Formula & Space group & System & Method & Remark & Result \\
\hline
Fe$_4$RuTi$_5$ & P4/mmm & - & DFT-HSE06 & - & density of states within about 0.2 eV of the Fermi energy 0.140 states/eV per atom \\
Co$_4$Pd(11$\bar{2}$0) slab & R$\bar{3}$m & 7.6 Å thick & DFT-PBEsol & - & work function φ 4.58 eV \\
SrHOCl & P63mc & (11-20) surface, 4.1 Å film & r2SCAN+D4 & - & electron affinity χ 1.52 eV \\
LaMgSn(100) slab & P4/nmm & 18.4 Å thick & DFT-r2SCAN & - & density of states within about 0.2 eV of the Fermi energy 0.788 states/eV per atom \\
F$_4$Rb$_2$V & I4/mmm & $\mathrm{Vac_{F}}^{0}$ (next to 1 V), supercell size: 28 atoms, reference: pure elements & DFT-HSE06 & doubtful: it includes the strain energy of another functional's geometry & E$_{form}$ 6.28 eV \\
Mg4AsSe2I & I-4 & - & PET-OMat-S (machine-learned potential) & - & C$_{44}$ 18.89 GPa; maximum zone-centre phonon frequency ω$_{max}$ of the modelled cell 311.4 cm⁻¹; Poisson's ratio ν$_H$ in the Hill approximation 0.325; polycrystalline longitudinal elastic wave velocity v$_l$ 4.162 km s⁻¹; transverse elastic wave velocity in the polycrystal 2.121 km s⁻¹; elastic Debye temperature θ$_D$ 229.2 K \\
N$_2$OZr$_2$(010) slab & C2/m & 6.4 Å thick & HSE12s & - & theoretical energy band gap 2.34 eV \\
Ba4TeSe3 & Im-3m & - & DFT-PBEsol & - & K$_0$ 42 GPa \\
As$_4$Ga$_7$Sb$_3$ & P1 & $\mathrm{Ge_{Sb}}$ (site 1 of 3), substituted fraction x = 1/6 & DFT-HSE06 & - & theoretical largest eigenvalue gap in the neighborhood of the Fermi level 0.402 eV; theoretical gap between the highest occupied and lowest unoccupied levels 0.000 eV \\
Cu$_5$Ru & C2/m & $\mathrm{V_{Ru}}^{0}$, supercell size: 30 atoms & DFT-r2SCAN & - & mean outward NN displacement Δr around the defect -0.041 Å; largest atomic shift in the host crystal 0.077 Å \\
GaSc$_3$ & - & (10$\bar{1}$0) slab, thickness ~11 Å, Fe replacing the outermost Sc atoms & DFT-r2SCAN & - & density of states within about 0.2 eV of the Fermi energy 0.772 states/eV per atom; spin polarisation of the electronic states near the Fermi level -4.21 %; largest local spin magnetic moment μ$_{spin}$ 3.004 μ_B \\
AlN$_2$W & P3m1 & - & DFT-HSE06 & - & density of states within about 0.2 eV of the Fermi energy 0.168 states/eV per atom \\